Simulation summary

[DFT-r2SCAN] ordered Al0.5In0.5 (P4/mmm, #123) (remark: doubtful: it includes the strain energy of another functional's geometry): mixing energy relative to Al and In in the Fm-3m structure = 202.6 meV per atom